{"compound": "Zn₆SSe₅", "space_group": "Pmm2, No. 25", "system": "indium substituting for zinc (site 3 of 4), substitution level 1/24", "method": "LDA", "calculated largest Eg near the Fermi energy [eV]": 0.936, "calculated HOMO-LUMO energy gap ΔEHL [eV]": 0.000}
{"compound": "ScCo₆Ge₄Si₂ (10-11)", "space_group": "P6/mmm, No. 191", "system": "7.4 Å thick layer", "method": "r2SCAN", "WF [eV]": 4.96}
{"compound": "Au₇InSn₂Sb₂", "space_group": "Fmmm, No. 69", "system": "zinc substituting for gold (6-fold site), substitution level 1/14", "method": "rev-vdW-DF2", "density of electronic states g(E) within roughly 0.4 eV on either side of the Fermi level [states/eV per atom]": 0.427}
{"compound": "IrNiSe4", "space_group": "C2/m", "system": "sheet, 1 layer", "method": "HSEsol", "calculated electronic band gap [eV]": 0.00}
{"compound": "HfO₂", "space_group": "P4₂/nmc, No. 137", "system": "iron substituting for hafnium, with 25% iron", "method": "r2SCAN", "calculated HOMO-LUMO energy gap ΔEHL [eV]": 0.713}
{"compound": "NiCu₄Al₂", "space_group": "R3m, No. 160", "method": "PBEsol", "remark": "without LO-TO splitting", "highest optical phonon frequency at Γ [1/cm]": 349}
{"compound": "V₂HfMoO₈ (010)", "space_group": "Cmm2, No. 35", "system": "10.0 Å thick layer", "method": "PBEsol", "γ_surf [J/m²]": 0.77}
{"compound": "PdAg₅ (010)", "space_group": "Cmmm, No. 65", "system": "12.0 Å thick layer", "method": "PBEsol", "WF [eV]": 4.51}
{"compound": "SrIr₂In₂", "space_group": "I4/mmm, No. 139", "system": "cadmium substituting for indium, substitution level 1/10", "method": "HSE06", "ΔE_sub [eV]": 0.62}
{"compound": "TaRuCoZn (110)", "space_group": "F-43m, No. 216", "system": "8.5 Å thick layer", "method": "HSE06", "calculated electronic band gap [eV]": 0.00}
{"compound": "Ti₃PtC₂", "space_group": "P6₃/mmc, No. 194", "system": "neutral carbon self-interstitial, supercell size: 48 atoms, reference: pure elements", "method": "MACE-MPA-0 (machine-learned potential)", "formation enthalpy [eV]": 1.10}
{"compound": "HgZnSSe (11-20)", "space_group": "R3m, No. 160", "system": "8.1 Å thick layer", "method": "r2SCAN", "calculated lowest direct band-gap energy E_dir [eV]": 1.549}